{"formula": "Cd2Ga4SiP4S4", "sg": "P-4, No. 81", "xc": "r2SCAN with the gap of HSE06, with independent particles", "imaginary part of the film's refractive index at 633 nm": 0.00, "film n at 633 nm": 2.87}
{"formula": "MgHfN2", "sg": "I41/amd, No. 141", "xc": "r2SCAN with the gap of HSE06, with independent particles", "imaginary part of the film's refractive index at 633 nm": 0.00, "film n at 633 nm": 2.76}
{"formula": "ZnRuS4", "sg": "P21/c, No. 14", "xc": "r2SCAN with the gap of HSE06, with independent particles", "imaginary part of the film's refractive index at 633 nm": 0.02, "film n at 633 nm": 3.44}